## reaction Mo((CH3)3CN)2(N(CH3)2)2* → Mo((CH3)3CN)2(CH3NCH2)(N(CH3)2)* + H* on Mo(321) precovered with 7.8 H per nm², 1.67 nm² cell
optB88-vdW//rev-vdW-DF2 results
remark: the same calculation in rev-vdW-DF2 missed its lab check on clean surfaces' barriers
activation barrier from the adsorbed reactant: 0.86 eV
energy of the transition state relative to the gas-phase reactant: -3.21 eV

## Pca2_1 ZrO$_{2}$ (011) slab in vacuum (8 cation layers), polar axis c, at -3% biaxial strain, bare
r2SCAN+rVV10 results
remark: not checked against measurements; it may have no barrier to the lower form; only metastable
mean cation Bader charge in cation layer 7 (counted from the polarization's positive face): 2.66 e
mean cation Bader charge in cation layer 8 (counted from the polarization's positive face): 2.62 e

## single B atom adsorbed on monolayer 1T-SnS$_{2}$
r2SCAN+rVV10 results
remark: this method missed its lab check on barriers; may depend on the cell and k-mesh
hopping diffusion barrier in the easiest direction: 2.174 eV

## non-crystalline In-Zn oxide of metal composition In:Zn = 1:5, O atom (bonded to 1 In and 3 Zn; 3.42 Å from the defect) at interstitial H (charge -1; as a hydroxyl; nearest metals Zn at 2.4 Å, Zn at 2.4 Å, In at 2.6 Å, Zn at 2.7 Å and In at 2.9 Å)
r2SCAN results
remark: such values missed their lab check; a learned potential made the glass; it may ionize in a larger cell; metals trap two of the electrons, and in HSE06 such forms are almost never as stable as charge +1
quadrupole coupling C_Q of ¹⁷O: -2.75 MHz
field-gradient asymmetry η: 0.58

## β-gallium(III) oxide [C2/m], Os$_{\mathrm{Ga}}$, charge +1, spin 1, on the Ga site with 6 O at a mean 2.00 Å, about Cs symmetry, nucleus: Ga with 4 O at 1.82 to 1.90 Å, 3.36 Å from the atom with the most spin
DD-PBE0 on HSE06 geometries results
remark: the isotropic part lacks core polarization
isotropic ⁶⁹Ga hyperfine coupling a: 22.7 MHz
axial ⁶⁹Ga hyperfine coupling b (A∥ = a + 2b): 1.79 MHz

## 4-layer stack of H-MoTe2 in AbA CaC AbA BcB stacking, sites lettered from the bottom, anions in capitals
rev-vdW-DF2 results
remark: not checked against measurements; sensitive to the choice of valence shells
interlayer binding energy (per interface): 22.77 meV/Å²

## arsenic vacancy (V_As) close to the interface of indium-terminated InAs(001) with Al$_{2}$O$_{3}$, 5.1 Å into the InAs from interface 1, the upper cation-terminated (001) face of InAs against Al2O3, at a site bonded to 4 In
HISS results
remark: one site in one model; shallow levels aren't counted
stable charge across the gap of InAs: 1 e

## monoclinic hafnia, V$_{\mathrm{O}}$–N$_{\mathrm{O}}$ complex, on the O site with 3 Hf neighbours at a mean 2.08 Å and the O site with 3 Hf neighbours at a mean 2.08 Å, net spin 0 μB at charge +3 and 1 μB at charge +2, in a metastable form at charge +3
HSE06 results
remark: a lower electronic state was found; one charge is never the lowest (negative U); the carrier changes its orbital on the way; one vibration describes it poorly; such barriers missed their lab check, and real ones can be far lower
Marcus capture barrier (electron capture at charge +3): 0.19 eV

## HZO (HfZrO$_{4}$) [Pc], Y$_{\mathrm{Hf}}$–Sr$_{\mathrm{Hf}}$ complex, polar orthorhombic phase, Hf and Zr in alternate (001) planes, charge -1
r2SCAN results
remark: such values missed their lab check, which had only other elements
initial-state Zr 3d binding-energy shift from the perfect crystal (one atom 3.1 Å from the defect's centre): -0.47 eV

## an O vacancy near the interface of monoclinic HfO2(001) on amorphous SiO2, 0.5 Å into the monoclinic HfO2 from interface 2, total charge 0, reaction: the O vacancy + H2 → 2 H on its cations
HSE06 results
remark: one path at one site in one model; not checked against measurements
energy of the transition state relative to the neutral site alone and H2 in the gas: 1.48 eV
energy of the final state relative to the neutral site alone and H2 in the gas: -0.93 eV

## Ca-Hf co-doped wurtzite Al$_{0.75}$Sc$_{0.25}$N with 4.17% Ca and 4.17% Hf on the cation sites, stress-free, one quasi-random Al32Sc12Hf2Ca2N48 cell, uniform polarization reversal through the layered hexagonal structure
LDA results
remark: not checked against measurements
switching barrier: 64.5 meV per formula unit
energy of the reversed state relative to the start, with the dopants left in place: 17.9 meV per formula unit
spontaneous polarization (half the charge switched along c): 108.4 μC/cm²

## gaseous Al(SH), name: (sulfanyl)aluminium
binary-encounter-Bethe (BEB) theory on G0W0 levels//ωB97X-D3(BJ) results
remark: not checked against measurements
total electron-impact ionization cross section at 10 eV: 0.436 Å²
total electron-impact ionization cross section at 12 eV: 1.42 Å²
total electron-impact ionization cross section at 15 eV: 3.00 Å²
total electron-impact ionization cross section at 20 eV: 5.16 Å²
total electron-impact ionization cross section at 30 eV: 7.42 Å²
total electron-impact ionization cross section at 50 eV: 8.45 Å²

## tetragonal STO [I4/mcm], Pd$_{\mathrm{Ti}}$, net spin 1 μB at charge -1 and 2 μB at charge -2
HSE06 results
remark: the carrier changes its orbital on the way; depends on the cell's size; may include a distortion of the host itself; from an extrapolated curve; such barriers missed their lab check, and real ones can be far lower
classical capture barrier from the configuration-coordinate curves (hole capture at charge -2): 0.25 eV

## wurtzite ZnO [P63mc], Te on O's site, in its lowest form at each charge
r2SCAN results
remark: not checked against measurements
relaxation volume (charge 0): 21.1 Å³
slope of the formation energy with tensile biaxial strain in the (001) plane (charge 0): -193 meV/%
slope of the formation energy with tensile strain under uniaxial stress along [100] (charge 0): -51 meV/%

## gallium(III) nitride (GaN), Li$_{\mathrm{Ga}}$–Al$_{\mathrm{Ga}}$ complex, charge 0, spin 1, about C1 symmetry, nucleus: N with 3 Ga at 1.89 to 1.91 Å and 1 Li at 1.92 Å, 3.4 Å from the atom with the most spin
r2SCAN on HSE06 geometries results
quadrupole coupling eQVzz/h of ¹⁴N: -1.58 MHz
net spin on the atom (in its Voronoi cell): 0.096 electrons

## SiHCl3 adsorbed on Si-terminated TaSi2(10-12) precovered with 3.9 N(CH3)2 per nm², 1.53 nm² cell
rev-vdW-DF2 results
longest Cl-Si bond length within the adsorbate: 2.05 Å
Si-H bond length within the adsorbate: 1.48 Å

## α-aluminum oxide [R$\bar{3}$c], V$_{\mathrm{O}}$–La$_{\mathrm{Al}}$ complex, net spin 0 μB at charge +2 and 1 μB at charge +1, in a metastable form at charge +1
HSE06 results
remark: such energies were too low in their lab check
vertical emission energy if radiative (electron capture at charge +2): 2.31 eV
vertical photoionization energy (electron release from charge +1): 5.21 eV
vertical emission energy if radiative (hole capture at charge +1): 2.91 eV
vertical photoionization energy (hole release from charge +2): 5.81 eV

## dissociation of adsorbed cyclo[CCHCH$_{2}$CHCHCHCHCH] into cyclo[CCCH$_{2}$CHCHCHCHCH]* and H* on Rh(100)
optB88-vdW//rev-vdW-DF2 results
remark: not checked against measurements
reaction energy (each species adsorbed separately): -0.09 eV

## MoSi2 [I4/mmm], antisite disorder, long-range order parameter 0.50, where 1 is ordered and 0 random, begun with parallel moments
PBEsol results
remark: the lattice partly rebuilt itself on relaxing; a cell changed shape, which a film might not allow; relaxed without spin
root-mean-square displacement of the atoms from their lattice sites: 0.50 Å
largest principal strain against the perfect crystal at equal volume (in any cell, uncertain by up to 2 points): 3.7 %

## normal Si-Si bond with an extra H atom near the interface of SiO$_{2}$ on the (001) face of Si$_{0.75}$Ge$_{0.25}$ strained to Si, 1.5 Å into the Si0.75Ge0.25 from interface 1
HSE06 results
remark: one site in one model; the passivant doesn't stay bonded at the defect; the defect moves or rebonds away from this site; not checked against measurements
binding energy (positive if bound) relative to a free H atom (charge 0 before and after): 1.98 eV
binding energy (positive if bound) relative to a free H atom (Fermi level at the VBM of Si0.75Ge0.25): 2.03 eV
binding energy (positive if bound) relative to a free H atom (Fermi level at mid-gap of Si0.75Ge0.25): 1.98 eV
binding energy (positive if bound) relative to a free H atom (Fermi level at the CBM of Si0.75Ge0.25): 2.12 eV

## hydroxylated hexagonal La$_{2}$O$_{3}$(0001) with a surface OH concentration of 10.0 × 10¹⁴ cm⁻², surface O atom (bonded to O and 3 La; 2.7 Å below the adsorbate-free surface's top heavy atom) beside reacted XeF2 (split into Xe (with no bond to the surface) and 2 × F (on La)), coverage 0.83 per nm²
r2SCAN ΔSCF on r2SCAN+rVV10 geometries results
remark: its lab check passed, but had no case like this; one of several forms of this termination; the surface is metastable, as it has a lower form; the substrate's O line converged slowly; other products may be lower
initial-state part of the O 1s shift (relative to the substrate's own line): 2.46 eV

## 3C-silicon carbide [F$\bar{4}$3m], C$_{\mathrm{i}}$, net spin 0 μB at charge +2 and 1 μB at charge +1
r2SCAN results
remark: such energies were too low in their lab check
vertical emission energy if radiative (electron capture at charge +2): 0.55 eV
vertical photoionization energy (electron release from charge +1): 1.51 eV
vertical emission energy if radiative (hole capture at charge +1): 0.22 eV
vertical photoionization energy (hole release from charge +2): 1.17 eV

## non-crystalline Ga-Zn oxide of metal composition Ga:Zn = 2:1, O atom (neighbours Ga at 1.84 Å (which has 4 O), Ga at 1.87 Å (4 O), Zn at 1.93 Å (4 O)), defect-free, quenched sample 5
HSE06 ΔSCF on r2SCAN geometries results
remark: not checked against measurements; a learned potential made the glass
core-level O 1s binding-energy shift (relative to its element's mean in the defect-free film): 0.18 eV

## bromine-doped 2H-WSe$_{2}$ (P63/mmc) at a doping level of 3.2×10²⁰ atoms/cm³ (1% Se-site substitution), bulk layered crystal, periodic array of neutral dopants, at the undoped r2SCAN+rVV10 lattice, no spin-orbit coupling
LAK on r2SCAN+rVV10 geometries results
remark: not checked against measurements
Fermi level above the conduction band edge (undoped host with as many electrons in rigid bands): 0.101 eV
density of states at the Fermi level (undoped host with as many electrons in rigid bands): 5e+21 per eV per cm³